First-principles data

formula; symmetry; functional; result
Pd6MoMg; P4/mmm, tetragonal; r2SCAN; "average volume of magnesium atoms by Bader partitioning 5.5 Å³; average volume of molybdenum atoms by Bader partitioning 13.3 Å³; average volume of palladium atoms by Bader partitioning 16.9 Å³"
ZrAl2B6; P6/mmm; r2SCAN; "average volume of zirconium atoms by Bader partitioning 11.4 Å³; average volume of aluminum atoms by Bader partitioning 4.7 Å³; average volume of boron atoms by Bader partitioning 10.3 Å³"
Ga(NH3)F3; Aem2; r2SCAN+rVV10; "average volume of gallium atoms by Bader partitioning 6.7 Å³; average volume of nitrogen atoms by Bader partitioning 13.7 Å³; average volume of hydrogen atoms by Bader partitioning 2.7 Å³; average volume of fluorine atoms by Bader partitioning 14.0 Å³"
C15H12N2O; P21; r2SCAN+rVV10; "average volume of carbon atoms by Bader partitioning 10.3 Å³; average volume of hydrogen atoms by Bader partitioning 6.4 Å³; average volume of oxygen atoms by Bader partitioning 18.4 Å³; average volume of nitrogen atoms by Bader partitioning 13.3 Å³"
MgAg6Zn8; R-3; r2SCAN; "average volume of magnesium atoms by Bader partitioning 6.9 Å³; average volume of silver atoms by Bader partitioning 19.8 Å³; average volume of zinc atoms by Bader partitioning 15.4 Å³"
BaAu2Si2; Fddd; r2SCAN; "average volume of barium atoms by Bader partitioning 26.6 Å³; average volume of gold atoms by Bader partitioning 27.4 Å³; average volume of silicon atoms by Bader partitioning 16.8 Å³"
RuCr4Mo; F-43m, cubic; r2SCAN; "average volume of molybdenum atoms by Bader partitioning 15.0 Å³; average volume of chromium atoms by Bader partitioning 10.7 Å³; average volume of ruthenium atoms by Bader partitioning 17.1 Å³"
PuPa3K4Te8; R-3m, rhombohedral; r2SCAN+rVV10; "average volume of potassium atoms by Bader partitioning 22.1 Å³; average volume of protactinium atoms by Bader partitioning 24.7 Å³; average volume of plutonium atoms by Bader partitioning 24.0 Å³; average volume of tellurium atoms by Bader partitioning 48.3 Å³"
In2MnI4; P2_1/m, monoclinic; r2SCAN+U+rVV10; "average volume of manganese atoms by Bader partitioning 15.8 Å³; average volume of indium atoms by Bader partitioning 32.0 Å³; average volume of iodine atoms by Bader partitioning 48.8 Å³"
TeF4; P2_12_12_1, orthorhombic; r2SCAN+rVV10; "average volume of tellurium atoms by Bader partitioning 15.2 Å³; average volume of fluorine atoms by Bader partitioning 14.9 Å³"
V3Ni4Ga2; P-3m1; r2SCAN; "average volume of vanadium atoms by Bader partitioning 10.3 Å³; average volume of nickel atoms by Bader partitioning 12.9 Å³; average volume of gallium atoms by Bader partitioning 13.0 Å³"
IrMgCa4; C2/c, monoclinic; r2SCAN; "average volume of calcium atoms by Bader partitioning 19.9 Å³; average volume of magnesium atoms by Bader partitioning 66.2 Å³; average volume of iridium atoms by Bader partitioning 42.0 Å³"
Mo2Ca3Si4O14; C2/c, monoclinic; r2SCAN+U; "average volume of calcium atoms by Bader partitioning 12.3 Å³; average volume of molybdenum atoms by Bader partitioning 12.4 Å³; average volume of silicon atoms by Bader partitioning 2.8 Å³; average volume of oxygen atoms by Bader partitioning 14.8 Å³"
NbTiN2; P4/mmm, tetragonal; r2SCAN; "average volume of titanium atoms by Bader partitioning 8.1 Å³; average volume of niobium atoms by Bader partitioning 10.5 Å³; average volume of nitrogen atoms by Bader partitioning 11.0 Å³"
La4SiSeS2; P2/m, monoclinic; r2SCAN+rVV10; "average volume of lanthanum atoms by Bader partitioning 23.1 Å³; average volume of silicon atoms by Bader partitioning 34.6 Å³; average volume of selenium atoms by Bader partitioning 32.5 Å³; average volume of sulfur atoms by Bader partitioning 29.4 Å³"
Sc11Ag4Al9; Cmmm; r2SCAN; "average volume of scandium atoms by Bader partitioning 12.4 Å³; average volume of silver atoms by Bader partitioning 25.9 Å³; average volume of aluminum atoms by Bader partitioning 25.1 Å³"